{"formula": "trigonal MnPdCl6", "sg": "No. 162", "xc": "r2SCAN+U+rVV10", "density ρ [g/cm^3]": 3.16, "E_compound − E_competing phases [meV/atom]": 53}
{"formula": "trigonal KPt2O6", "sg": "No. 162", "xc": "r2SCAN", "density ρ [g/cm^3]": 6.21, "atomisation energy per atom [eV/atom]": 3.90, "D(EF) [per eV per atom]": 0.22}
{"formula": "monoclinic GaSiBr3", "sg": "No. 11", "xc": "r2SCAN+rVV10", "density ρ [g/cm^3]": 3.71, "E_compound − E_competing phases [meV/atom]": 53, "atomisation energy per atom [eV/atom]": 3.13}
{"formula": "211 MAX phase Nb2AlC", "xc": "PBE", "formation energy from the elements [eV/atom]": -0.5}
{"formula": "monoclinic CoPt2SnSe8", "sg": "No. 12", "case": "ISPIN = 1", "xc": "r2SCAN+rVV10", "calculated bandgap energy [eV]": 0.0}
{"formula": "triclinic RuB2P6", "sg": "No. 1", "xc": "r2SCAN", "atomic volume [Å^3/atom]": 14}
{"formula": "cubic RbTaO3", "sg": "No. 221", "xc": "r2SCAN", "density ρ [g/cm^3]": 7.96, "E_compound − E_competing phases [meV/atom]": 24, "atomisation energy per atom [eV/atom]": 6.28}
{"formula": "beta-Li3N", "sg": "No. 194", "xc": "diffusion Monte Carlo on cohesion (with LDA's fixed nodes, against r2SCAN)", "cohesive energy correction ΔE_coh from diffusion quantum Monte Carlo [eV/atom]": 0.02}